BiIn2Ni3 (P6/mmm) | DFT-HSE06 | average DOS within approximately ±0.2 eV of the Fermi level: 0.422 states/eV per atom
HfZr3Au2 (P4mm) | PET-OMat-S (machine-learned potential) | volume: 21.1 Å^3/atom
PtRuMoNb (Ama2) | DFT-r2SCAN | theoretical bandgap: 0.00 eV
Cd5S4Se (Cm), +1.5% uniaxial strain along [010] | Stillinger-Weber (force field) | total energy per atom referenced to zero strain: 1.738 meV per atom | uniaxial stress (tension positive): 1.432 GPa
Nb2TiSnS8 (P-1), +1.5% uniaxial strain along [001] | rVV10 | volume: 21.6 Å^3/atom
TiHfWO6 (P312) | DFT-PBEsol | volume: 11.0 Å^3/atom
Rh2FeSc3 (P4/mmm) | PET-OMat-S (machine-learned potential) | C44: 44.38 GPa | Poisson's ratio (Voigt–Reuss–Hill average): 0.305 | longitudinal sound velocity vl (polycrystalline): 5.425 km s⁻¹ | aggregate shear-wave velocity VS: 2.871 km s⁻¹ | Debye temperature ΘD from the average sound velocity: 377.0 K
Fe2TlNaTe4 (C2) | PET-OMat-S (machine-learned potential) (remark: doubtful: it relaxed to a cell whose proportions differ from the given one's by over 8%; without LO-TO splitting) | maximum zone-center phonon frequency (no LO-TO splitting): 247 cm⁻¹
ZnMgO2 (R-3m), +1.6% axial strain in the [0001] direction | rigid-ion Morse (force field) | total energy per atom referenced to zero strain: 2.103 meV per atom | uniaxial stress (tension positive): 4.565 GPa
bismuth tungstate (Bi2WO6) (Aea2), at 6 GPa | DD-PBE0+SOC | theoretical minimum direct band gap: 2.983 eV
fluorine (F) (Cmce), at 2 GPa | DD-r2SCANH | theoretical bandgap: 12.13 eV
AuInTe2 (P1) | DFT-r2SCAN | lowest ω_opt(Γ) (< 0 if imaginary): 21.57 cm⁻¹
GaFe5 (Cmmm), +1.6% (001) biaxial strain, out-of-plane dimension fixed | DFT (LDA) | average DOS within approximately ±0.2 eV of the Fermi level: 0.929 states/eV per atom | spin polarization near the Fermi level: -21.81 % | highest spin moment of any atom: 2.384 μ_B
ZnAgGe (F-43m) | DFT-r2SCAN | average DOS within approximately ±0.2 eV of the Fermi level: 0.320 states/eV per atom | Fermi velocity averaged over the Fermi surface: 11.05 10⁵ m/s | ħω_p (directional average): 7.583 eV | directionally averaged resistivity–mean free path product: 9.944 10⁻¹⁶ Ω m²
BaTiN2 (P4/nmm) | DFT-r2SCAN | K0: 112 GPa
Cd2ZnS2Te (Imm2) | PET-OMAD-S (machine-learned potential) | VRH shear modulus G: 18.85 GPa | modulus of elasticity (Hill average): 50.85 GPa | Poisson's ratio (Voigt–Reuss–Hill average): 0.349 | longitudinal sound velocity vl (polycrystalline): 3.952 km s⁻¹ | aggregate shear-wave velocity VS: 1.905 km s⁻¹ | Debye temperature ΘD from the average sound velocity: 216.1 K
Bi3Sn4Cs (P4/mmm) | PET-MAD-S 1.6 (machine-learned potential) (remark: doubtful: it relaxed to a cell whose proportions differ from the given one's by over 8%) | lowest ω_opt(Γ) (< 0 if imaginary): 23.09 cm⁻¹
Ga4InSb5 (Imm2) | DFT-r2SCAN | cell parameter a: 4.396 Å | lattice constant b: 21.99 Å | lattice constant c: 6.213 Å | crystallographic density Dx: 5.543 g/cm3 | mean distance to the closest neighbouring atom: 2.671 Å | average distance d_avg from Sb to the 4 nearest atoms: 2.693 Å
Ca2MgF6 (P-31m), -3% axial strain in the [0001] direction | N12-SX | theoretical bandgap: 9.18 eV
W2Ge (P-3m1) | BEEF-vdW | average DOS within approximately ±0.2 eV of the Fermi level: 0.561 states/eV per atom | Fermi velocity averaged over the Fermi surface: 5.627 10⁵ m/s | ħω_p (directional average): 6.078 eV | ωp (basal plane): 5.115 eV | ħω_p,c: 7.647 eV | directionally averaged resistivity–mean free path product: 9.571 10⁻¹⁶ Ω m²
SnHfSi2O8 (Cmmm) | DFT-r2SCAN | aggregate shear-wave velocity VS: 4.625 km s⁻¹ | Debye temperature ΘD from the average sound velocity: 711.8 K
Ti3Zn2Ga (P-3m1), on the lattice of Sc3Zn2Ga | DFT-r2SCAN | mean distance to the closest neighbouring atom: 2.837 Å | average first-shell bond length around the Ti site: 3.032 Å
C54 titanium disilicide (Fddd), -3.6% biaxial strain parallel to (001) | DFT-r2SCAN | longest center-to-vertex distance in the Ti coordination polyhedron: 2.678 Å | strain perpendicular to the (001) plane: 0.892 %
calcium chloride (CaCl2) (Pbcn) | PET-OMAD-S (machine-learned potential) | E_f: -2.45 eV per atom [experiment: CaCl2 (Pnnm): formation enthalpy -795.4 kJ/mol (298 K)]